First-principles data

We ran r2SCAN+rVV10 on C5H5O2N3 (P21/m) and found that its electron eff. mass (6° off the (100) normal) is 2.1 mₑ, its effective mass of electrons along the crystallographic b axis is 2.3 mₑ and its effective mass mn* for electrons 6° away from the c axis is 4.3 mₑ. We ran r2SCAN+rVV10 on CaCl2·2H2O (Pbcn) and found that its effective electron mass in the c direction is 0.43 mₑ, its electron effective mass along [100] is 0.45 mₑ and its effective mass of electrons along the crystallographic b axis is 0.53 mₑ. We ran r2SCAN+rVV10 on K5PdO2I (P4/mmm) and found that its effective mass of conduction electrons within the a–b plane is 0.80 mₑ and its effective electron mass in the c direction is 1.6 mₑ. When NpCm2O6 (P-3m1) is calculated with r²SCAN, the effective mass of conduction electrons within the a–b plane is 7.3 mₑ. We ran r²SCAN on CaTa4O11 (P6322) and found that its effective mass of conduction electrons within the a–b plane is 12 mₑ and its effective electron mass in the c direction is 1.1 mₑ. When C12H9Cl3N2Sn (P-1) is calculated with r2SCAN+rVV10, the electron m* at 8° relative to [111] is 6.7 mₑ, the electron m* at 16° relative to [1−10] is 19 mₑ and the electron m* at 14° relative to [11−1] is 37 mₑ. We ran r2SCAN+rVV10 on LaAgBr4 (C2/m) and found that its electron effective mass along [100] is 1.6 mₑ and its effective mass of electrons along the crystallographic b axis is 1.7 mₑ. When CaLaV2O6 (Pm) is calculated with r2SCAN+U, the electron m* at 13° relative to [101] is 0.80 mₑ and the electron m* at 13° relative to [10−1] is 1.7 mₑ.